First-principles data

[ωB97M-V/C-PCM//B3LYP-D4] the aqueous cleavage of the Si-H bond of Si(OSiH3)2(SiH3)-H (a cluster model of silicon's native oxide) by water (helped by NH3), 3 further explicit waters, etchant at 1 mol/L, associative path (remark: this method missed its lab check): Gibbs energy barrier at 25 °C (largest rise from the reactants or any minimum reached first) = 69.7 kJ/mol, log10 of the Eyring rate per bond in s⁻¹ (25 °C, 1 mol/L of etchant) = 0.6
[PBEsol on HSE06 geometries] 2H-AlN, Ti–Zr complex (Ti_Al–Zr_Al), charge -1, spin 1/2, about Cs symmetry (remark: the ground state is unsure): net spin on all the Al atoms = 0.19 electrons, net spin on all the N atoms = 0.25 electrons, net spin on all the Ti atoms = 0.28 electrons, net spin on all the Zr atoms = 0.28 electrons
[PBEsol on r²SCAN geometries] Ru2Al3 (space group I4/mmm), Sn on Al's site, the lowest of the inequivalent sites, rich limits set by the pure elements or spontaneous vacancies, ignoring other compounds (remark: not checked against measurements): solution energy (Ru-rich, Sn from bulk Sn) = -0.07 eV, solution energy (Al-rich, Sn from bulk Sn) = 1.05 eV
[binary-encounter-Bethe (BEB) theory on G0W0 levels//ωB97X-D3(BJ)] gaseous AlF3(thf), name: trifluoro(tetrahydrofuran)aluminium (remark: this method missed its lab check): peak total electron-impact ionization cross section = 16.9 Å²
[optB88-vdW//rev-vdW-DF2] reaction CH4* → CH3* + H* on Si-terminated Mo3Si(110) precovered with 7.4 CH3 per nm², 1.35 nm² cell (remark: the same calculation in rev-vdW-DF2 missed its lab check on clean surfaces' barriers; the layer has a lower arrangement that the search missed; the barrier may be too high, as the path starts above the reactants' lowest state; the layer rearranges into a higher form than its reference, and a lower one may exist): activation barrier from the adsorbed reactant = 1.37 eV, energy of the transition state relative to the gas-phase reactant = 1.20 eV, energy of the transition state less that on the clean surface, both relative to the gas = 0.27 eV
[r²SCAN ΔSCF on r²SCAN+rVV10 geometries] amorphous SiO2 with 4.1 F per nm², Hf atom (bonded to 3 N and 5 C, and to O of the surface) of intact adsorbed HfCp(NMe2)3, coverage 0.69 per nm² (remark: not checked against measurements; one small patch, and a learned potential made the glass; the surface is metastable, as it has a lower form; less sure for a transition metal in a compound): core-level Hf 4f7/2 binding-energy shift (relative to Hf bonded to 3 N and 5 C in gaseous HfCp(NMe2)3) = 1.20 eV, initial-state part of the Hf 4f7/2 shift (relative to Hf bonded to 3 N and 5 C in gaseous HfCp(NMe2)3) = 1.76 eV, final-state (screening) part of the Hf 4f7/2 shift (relative to Hf bonded to 3 N and 5 C in gaseous HfCp(NMe2)3) = -0.56 eV
[HSE06] oxygen vacancy (V_O) in amorphous indium silicon zinc oxide with In:Si:Zn = 3:1:2, mean over 3 sites with 2 In + 2 Zn around the O site, Fermi level at the conduction band minimum, against ½O2 (remark: a learned potential made the glass; not checked against measurements): formation energy (charge +2) = 2.80 eV
[PBEsol on r²SCAN geometries] orthorhombic IrSi (space group Pnma), vacancy-mediated migration of W, on Ir's site, paired with a vacancy of Ir, axes b < a < c (remark: not checked against measurements; a lower path may be missing; activation energies built on it missed their lab check): migration barrier (along [010]) = 3.36 eV, upper bound on the migration barrier (within the (100) plane) = 3.36 eV, upper bound on the migration barrier (in all three dimensions) = 3.51 eV, top of the highest hop in which the guest moves (above the lowest guest-vacancy pair) = 3.36 eV
[r2SCAN] amorphous indium gallium zinc oxide with an atomic ratio of In:Ga:Zn = 1:3:6, O atom (bonded to 1 Ga and 2 Zn; 3.85 Å from the defect) at an O vacancy with one H 4.2 Å away (charge -1; as H on metal; the missing O was bonded to 1 Ga and 3 Zn; the metals nearest to the vacant site are Zn at 1.4 Å, Zn at 1.4 Å, Zn at 1.6 Å, Zn at 3.4 Å and Zn at 3.4 Å) (remark: such values missed their lab check; a learned potential made the glass; metals trap two of the electrons, and in HSE06 such forms are almost never as stable as charge +1): quadrupole coupling C_Q of ¹⁷O = 5.59 MHz, field-gradient asymmetry η = 0.18
[rev-vdW-DF2] Pd in place of one Si atom 2.5 Å below the Si-terminated tetragonal WSi2(112) surface: height of Pd above the clean surface's top atoms = -2.36 Å, displacement of Pd from the lattice site = 0.20 Å, distance from Pd to the nearest Si = 2.42 Å, distance from Pd to the nearest W = 2.69 Å, Bader charge of Pd = -0.72 e, largest displacement of a host atom = 0.52 Å
[HSE06] 4H-SiC (space group P63mc), Al–Be complex (Al_Si–Be_Si), 4H polytype, charge 0, spin 1/2, on the hexagonal site of Si and the quasi-cubic site of Si, about Cs symmetry, nucleus: Si with 4 C at 1.87 to 1.90 Å, 1.87 Å from the atom with the most spin, mean of 2 alike, the lower in isotropic coupling's size of 2 such (remark: the ground state is unsure; may be spin-contaminated; the isotropic part lacks core polarization): principal ²⁹Si hyperfine value (smallest in size) = 15.1 MHz, principal ²⁹Si hyperfine value (middle in size) = 19.1 MHz, principal ²⁹Si hyperfine value (largest in size) = 20.7 MHz
[r²SCAN+rVV10] diffusion of the pair of substitutional S and a vacancy on Si sites along the coincidence interface of tetragonal MoSi2(110) with two sheets of graphene, matched at 4:13 surface cells, rotated by 13.9°, graphene strained by 2.1% and 1.8% (remark: the same calculation in r2SCAN missed its lab check; an idealized interface; may be too low, as the bulk's cell is small): migration barrier in the easiest direction minus the bulk's, plus the segregation energy = -2.34 eV
[r2SCAN] amorphous ternary oxide containing indium and gallium in a mole ratio of 1 to 5, O atom (bonded to 3 Ga; 3.47 Å from the defect) at an O vacancy (charge +2; the missing O was bonded to 3 Ga; nearest metals Ga at 1.9 Å, Ga at 1.9 Å, Ga at 2.0 Å, Ga at 3.5 Å and Ga at 3.6 Å) (remark: such values missed their lab check; a learned potential made the glass): quadrupole coupling C_Q of ¹⁷O = 5.74 MHz, field-gradient asymmetry η = 0.49
[r²SCAN+rVV10] antipolar ZrO2 (orthorhombic, Pbca, No. 61) with site occupancies of 6.25% Sc (cation) and 3.12% Cl (anion), stress-free, one quasi-random Zr30Sc2O62Cl2 cell: volume per cation site = 34.14 Å³
[rev-vdW-DF2] Si0.5Ge0.5(100), with OH on each dimer's Si and H on its Ge, on alternate sides of the row, band of the antisymmetric Hf-N stretch of N bonded to two C and Hf (mixed with the rock of CH3 bonded to N; symmetric N-C stretch of CH3 bonded to N; 2 modes per cell) at the reacting site after the step O-H* + Hf(NMe2)4 → O-Hf(NMe2)3* + HNMe2, 1.2 nm² cell (remark: not checked against measurements; one random arrangement of the alloy; the product may have lower forms): infrared intensity (per cell, field normal to the surface) = 0.9 km/mol
[DD-PBE0 on HSE06 geometries] zincblende GaP (space group F-43m), substitutional Sb on the Ga site, charge -1, spin 1/2, about C3v symmetry, nucleus: Sb with 3 P at 2.59 Å, part of the defect and with the most spin: quadrupole coupling eQVzz/h of ¹²¹Sb = 353 MHz, net spin on the atom (in its Voronoi cell) = 0.313 electrons